Simulation summary

C₁₄H₂₄N₂NiO₁₅P₄ [No. 15] (at a pressure of 1.5 GPa) was studied in r2SCAN meta-GGA, where its largest local spin magnetic moment μ_spin equals 1.681 μB.
Within PET-OMat-S (machine-learned potential), NbPt₆Zn [No. 38] is found to have an atomic volume of 15.6 Å^3/atom.
InGa5AsSb5 [P3m1] (+2.4% uniaxial strain along [0001], other dimensions held) was studied in DFT (PBEsol), where its strain-induced change in total energy equals 4.823 meV/atom and its longitudinal stress in uniaxial tension (+) or compression (−) equals 2.408 GPa.
Ni₄Cu₅In₃ [No. 156] was studied in MACE-MPA-0 (machine-learned potential), where its minimum optical phonon frequency ω_min at the Γ point (imaginary modes negative) equals 43.60 cm^-1.
ordered Ba₁.₅Sr₀.₅NiAsO₆ [No. 115] was studied in v2-sregTM, where its average DOS within approximately ±0.4 eV of the Fermi level equals 0.410 states/eV per atom.
Within r2SCAN meta-GGA, Y6As2Sb3Bi [C2/m] (-1.5% biaxial strain in the (001) plane) is found to have an atomic volume of 27.9 Å^3/atom.
Sc₅Pt₄Li [No. 123] (biaxially strained by -0.8% in the (001) plane) was studied in r2SCAN meta-GGA, where its atomic volume equals 18.1 Å^3/atom.
FeSi-type CrGe was studied in HSE06 hybrid DFT (remark: doubtful: the cells may be in different spin or electronic states, so their differences needn't come from the stated change), where its atomic volume equals 16.1 Å^3/atom.
Within DFT (PBEsol), AgCuBr₆ [No. 149] is found to have an average DOS within approximately ±0.2 eV of the Fermi level of 1.165 states/eV per atom.
WNi₄Al₃ [No. 139] was studied in DFT (PBEsol), where its atomic volume equals 12.3 Å^3/atom.
Within rev-vdW-DF2, Hf2NbS3Te3 [P3m1] (-2% biaxial strain in the (0001) plane) is found to have a calculated band gap Eg of 0.00 eV.
SiC [No. 156] (biaxially strained by -1% in the (11-20) plane) was studied in DFT-LDA, where its mh* (harmonic average over directions) equals 0.591 m_e. When unstrained SiC (6H, P63mc) is measured, the hole mass is 1 m_e (single overall value).
Within r2SCAN meta-GGA, Sr3Ga3Ge2TaO14 [P321] (+3% biaxial strain in the (0001) plane, other dimensions held) is found to have an average in-plane stress (tensile positive) of 5.785 GPa.
In₂TiBr₂I₄ [No. 12] was studied in HSE06 hybrid DFT, where its atomic volume equals 37.5 Å^3/atom.
Within r2SCAN meta-GGA, ScOF [No. 166] is found to have a C33 of 197.6 GPa, a C44 of 110.2 GPa, a νH of 0.317, a longitudinal wave velocity of the polycrystalline aggregate of 7.944 km/s, a speed of sound (shear waves, polycrystal) of 4.114 km/s and a θD from the mean sound velocity of 620.0 K.
FeCo4Cu3 [Pmmm] was studied in DFT (PBEsol), where its cell parameter a equals 3.496 Å, its b lattice parameter equals 3.575 Å, its c-axis length equals 6.947 Å, its ρ equals 9.223 g/cm3, its mean nearest-neighbour distance equals 2.460 Å and its shortest Fe–neighbor distance in the first coordination shell equals 2.469 Å.